First-principles data

## monoclinic Y$_{4}$BBr$_{5}$ in C2/m, #12
DFT-r2SCAN results
modulus of rigidity (G): 21 GPa
Young's modulus E: 51 GPa

## Fe8Co2Ga in C2/m
DFT-r2SCAN results
modulus of rigidity (G): 88 GPa
Young's modulus E: 225 GPa

## cubic Ga$_{4}$Fe in Im-3m, #229
DFT-r2SCAN results
modulus of rigidity (G): 56 GPa
Young's modulus E: 139 GPa

## ThHg2 in P63/mmc
DFT-r2SCAN results
modulus of rigidity (G): 38 GPa
Young's modulus E: 100 GPa

## Sc2Tc in I4/mmm
DFT-r2SCAN results
modulus of rigidity (G): 13 GPa
Young's modulus E: 38 GPa

## orthorhombic Ga$_{5}$Ni$_{2}$Sr in Immm, #71
DFT-r2SCAN results
modulus of rigidity (G): 52 GPa
Young's modulus E: 127 GPa

## tetragonal Sc$_{15}$C$_{19}$ in P4/mnc, #128
DFT-r2SCAN results
modulus of rigidity (G): 91 GPa
Young's modulus E: 224 GPa

## monoclinic SnTe$_{5}$ in P2/m, #10
r2SCAN+rVV10 results
modulus of rigidity (G): 12 GPa
Young's modulus E: 33 GPa

## MgNbFe4 in F-43m
DFT-r2SCAN results
modulus of rigidity (G): 88 GPa
Young's modulus E: 219 GPa

## orthorhombic TiGeSi in Cmcm, #63
DFT-r2SCAN results
modulus of rigidity (G): 93 GPa
Young's modulus E: 223 GPa

## orthorhombic Au$_{2}$Y$_{3}$Ca in Pmc2$_{1}$, #26
DFT-r2SCAN results
modulus of rigidity (G): 22 GPa
Young's modulus E: 59 GPa

## monoclinic NaRbTe$_{5}$ in Cm, #8
DFT-r2SCAN results
modulus of rigidity (G): 6 GPa
Young's modulus E: 15 GPa

## CaCu in Cmcm
DFT-r2SCAN results
modulus of rigidity (G): 20 GPa
Young's modulus E: 51 GPa

## Laves phase Bi$_{2}$Cs
r2SCAN+rVV10 results
modulus of rigidity (G): 13 GPa
Young's modulus E: 33 GPa

## BaCu2GeSe4 in P3121
r2SCAN+rVV10 results
modulus of rigidity (G): 27 GPa
Young's modulus E: 70 GPa

## cubic Ir$_{6}$Pa$_{2}$B in Fm-3m, #225
DFT-PBEsol results
modulus of rigidity (G): 74 GPa
Young's modulus E: 205 GPa

## hexagonal Mn$_{3}$Ni$_{2}$O$_{8}$ in P6$_{3}$mc, #186
r2SCAN+U results
modulus of rigidity (G): 54 GPa
Young's modulus E: 147 GPa

## Ni4Cu3Al in I4/mmm
DFT-r2SCAN results
modulus of rigidity (G): 68 GPa
Young's modulus E: 183 GPa

## cubic Sn$_{2}$K$_{2}$O$_{3}$
r2SCAN+rVV10 results
modulus of rigidity (G): 21 GPa
Young's modulus E: 50 GPa

## cubic IrNbTa$_{2}$ in Fm-3m, #225
DFT-r2SCAN results
modulus of rigidity (G): 114 GPa
Young's modulus E: 298 GPa

## orthorhombic CoYO$_{3}$ in Pnma, #62
r2SCAN+U results
modulus of rigidity (G): 111 GPa
Young's modulus E: 285 GPa

## tetragonal W$_{2}$GdNaO$_{8}$ in I-4, #82
r2SCAN+U+rVV10 results
modulus of rigidity (G): 35 GPa
Young's modulus E: 92 GPa

## Mg2SeS in I-42d
DFT-r2SCAN results
modulus of rigidity (G): 19 GPa
Young's modulus E: 52 GPa

## MnNi4Zn3 in R-3m
DFT-r2SCAN results
modulus of rigidity (G): 67 GPa
Young's modulus E: 176 GPa

## orthorhombic Nb$_{2}$B$_{3}$ in Cmcm, #63
DFT-r2SCAN results
modulus of rigidity (G): 221 GPa
Young's modulus E: 528 GPa

## orthorhombic Sm$_{2}$BaS$_{4}$ in Pnma, #62
r2SCAN+rVV10 results
modulus of rigidity (G): 31 GPa
Young's modulus E: 78 GPa

## monoclinic VRuTe$_{3}$ in P2$_{1}$/m, #11
r2SCAN+rVV10 results
modulus of rigidity (G): 20 GPa
Young's modulus E: 51 GPa

## tetragonal Ag$_{3}$SiTe$_{4}$ in I-42m, #121
DFT-r2SCAN results
modulus of rigidity (G): 10 GPa
Young's modulus E: 27 GPa

## tetragonal Pd$_{8}$Fe$_{3}$ in I4/mmm, #139
DFT-r2SCAN results
modulus of rigidity (G): 64 GPa
Young's modulus E: 171 GPa

## full-Heusler MnCo$_{2}$Si
DFT-r2SCAN results
modulus of rigidity (G): 129 GPa
Young's modulus E: 328 GPa

## Ca5Au2Sb in I4/mcm
r2SCAN+rVV10 results
modulus of rigidity (G): 20 GPa
Young's modulus E: 53 GPa

## BaCaSn2 in Pmmn
DFT-r2SCAN results
modulus of rigidity (G): 20 GPa
Young's modulus E: 50 GPa